Task: estimate the r2SCAN result for NaHgBF$_{4}$ (#12).
Answer: quadrupole coupling size (Hg) 122 MHz, highest NQR line (Hg) 61.2 MHz, field gradient Vzz (B) 0.22 ×10²¹ V/m², quadrupole coupling size (B) 0.220 MHz and highest NQR line (B) 0.121 MHz

Task: estimate the r2SCAN+U+rVV10 result for Tl$_{2}$NiI$_{2}$Cl$_{2}$ (#69).
Answer: quadrupole coupling size (Cl) 17.3 MHz and highest NQR line (Cl) 9.00 MHz

Q: What does r2SCAN give for Ba$_{2}$AuZn$_{4}$Ge$_{3}$ (#115)?
A: The quadrupole coupling size (Au) is 371 MHz and the highest NQR line (Au) is 186 MHz.

Q: What does r2SCAN+rVV10 give for EuYbHg$_{2}$Bi$_{4}$ (#107)?
A: The quadrupole coupling size (Hg) is 70.6 MHz and the highest NQR line (Hg) is 35.3 MHz.

Task: estimate the r2SCAN result for FeRhAu (#63).
Answer: quadrupole coupling size (Au) 78.0 MHz and highest NQR line (Au) 41.9 MHz

Task: estimate the r2SCAN result for TiNbRhAu (#99).
Answer: quadrupole coupling size (Au) 190 MHz and highest NQR line (Au) 94.9 MHz

Q: What does r2SCAN give for CoPd$_{3}$ (#194)?
A: The quadrupole coupling size (Pd) is 18.6 MHz and the highest NQR line (Pd) is 5.10 MHz.

Q: What does r2SCAN give for CoAu$_{2}$Zn$_{8}$ (#71)?
A: The quadrupole coupling size (Au) is 151 MHz and the highest NQR line (Au) is 78.4 MHz.

Task: estimate the r2SCAN result for Nb$_{2}$IrGa$_{3}$ (#194).
Answer: quadrupole coupling size (Ir) 49.6 MHz and highest NQR line (Ir) 24.8 MHz

Q: What does r2SCAN give for BaAu(SeO3)2 (C2/c)?
A: The quadrupole coupling size (Au) is 314 MHz and the highest NQR line (Au) is 159 MHz.

Q: What does r2SCAN give for MgIrGe (#62)?
A: The quadrupole coupling size (Ir) is 153 MHz and the highest NQR line (Ir) is 81.7 MHz.

Task: estimate the r2SCAN result for BaAu$_{2}$Zn$_{2}$In (#164).
Answer: quadrupole coupling size (Au) 189 MHz and highest NQR line (Au) 94.3 MHz

Task: estimate the r2SCAN result for CoPt$_{6}$Ga (#123).
Answer: quadrupole coupling size (Ga) 0.437 MHz and highest NQR line (Ga) 0.218 MHz

Task: estimate the r2SCAN result for Sr8PtAgAu2 (P2/m).
Answer: quadrupole coupling size (Au) 37.0 MHz and highest NQR line (Au) 18.7 MHz

Q: What does r2SCAN+rVV10 give for Ba2HgNpS6 (P21/c)?
A: The quadrupole coupling size (Hg) is 356 MHz and the highest NQR line (Hg) is 178 MHz.

Task: estimate the r2SCAN result for SrCa$_{2}$Au (#62).
Answer: quadrupole coupling size (Ca) 1.95 MHz, highest NQR line (Ca) 0.408 MHz, field gradient Vzz (Au) 15.7 ×10²¹ V/m², field gradient's asymmetry (Au) 0.68, quadrupole coupling size (Au) 208 MHz and highest NQR line (Au) 112 MHz

Task: estimate the r2SCAN result for CuAu4Al3 (I4/mmm).
Answer: quadrupole coupling size (Au) 77.5 MHz and highest NQR line (Au) 43.5 MHz

Task: estimate the r2SCAN result for Ti$_{3}$Ir$_{2}$Ge$_{3}$ (#189).
Answer: quadrupole coupling size (Ir) 191 MHz and highest NQR line (Ir) 95.7 MHz

Task: estimate the r2SCAN result for Sc$_{4}$IrAu$_{2}$ (#166).
Answer: quadrupole coupling size (Au) 18.3 MHz and highest NQR line (Au) 9.17 MHz

Task: estimate the r2SCAN result for BaCu$_{5}$AuP$_{2}$ (#123).
Answer: quadrupole coupling size (Au) 63.2 MHz and highest NQR line (Au) 31.6 MHz

Q: What does r2SCAN give for Mg2HfPt9 (P4/mmm)?
A: The quadrupole coupling size (Hf) is 154 MHz and the highest NQR line (Hf) is 33.0 MHz.

Task: estimate the r2SCAN result for Sc$_{3}$GaS (#62).
Answer: quadrupole coupling size (S) 0.805 MHz and highest NQR line (S) 0.410 MHz

Task: estimate the r2SCAN result for Ba$_{3}$InIr$_{2}$O$_{9}$ (#194).
Answer: quadrupole coupling size (Ir) 634 MHz and highest NQR line (Ir) 317 MHz

Task: estimate the r2SCAN result for Ca$_{2}$La$_{2}$RhPt$_{2}$ (#12).
Answer: quadrupole coupling size (La) 20.6 MHz, highest NQR line (La) 4.42 MHz, field gradient Vzz (Pt) -13.4 ×10²¹ V/m² and field gradient's asymmetry (Pt) 0.32

Q: What does r2SCAN+rVV10 give for Ag2PbAuBr8 (P2/m)?
A: The quadrupole coupling size (Au) is 206 MHz and the highest NQR line (Au) is 105 MHz.

Task: estimate the r2SCAN result for La$_{2}$Mn$_{2}$GeSi (#99).
Answer: quadrupole coupling size (Ge) 14.1 MHz, highest NQR line (Ge) 2.34 MHz, field gradient Vzz (Si) 0.72 ×10²¹ V/m² and field gradient's asymmetry (Si) 0.00

Q: What does r2SCAN give for Cu2AuAl (I4/mmm)?
A: The quadrupole coupling size (Cu) is 0.583 MHz, the highest NQR line (Cu) is 0.292 MHz, the field gradient Vzz (Au) is -18.0 ×10²¹ V/m² and the field gradient's asymmetry (Au) is 0.00.

Q: What does r2SCAN give for Cs$_{2}$LiMn(CN)$_{6}$ (#12)?
A: The quadrupole coupling size (Li) is 0.026 MHz, the highest NQR line (Li) is 0.013 MHz, the field gradient Vzz (Mn) is 11.5 ×10²¹ V/m², the field gradient's asymmetry (Mn) is 0.13, the quadrupole coupling size (Mn) is 92.1 MHz and the highest NQR line (Mn) is 27.5 MHz.

Q: What does r2SCAN+rVV10 give for Na2SrHgBr6 (R3)?
A: The quadrupole coupling size (Hg) is 13.9 MHz and the highest NQR line (Hg) is 6.94 MHz.

Task: estimate the r2SCAN result for AuIrSe$_{4}$ (#10).
Answer: quadrupole coupling size (Ir) 140 MHz and highest NQR line (Ir) 71.0 MHz

Task: estimate the r2SCAN result for La$_{2}$Mg$_{4}$RuIr (#38).
Answer: quadrupole coupling size (Ir) 581 MHz and highest NQR line (Ir) 297 MHz

Q: What does r2SCAN give for HfIrAuZn (#119)?
A: The quadrupole coupling size (Ir) is 335 MHz, the highest NQR line (Ir) is 168 MHz, the field gradient Vzz (Au) is 5.37 ×10²¹ V/m², the field gradient's asymmetry (Au) is 0.00, the quadrupole coupling size (Au) is 71.0 MHz and the highest NQR line (Au) is 35.5 MHz.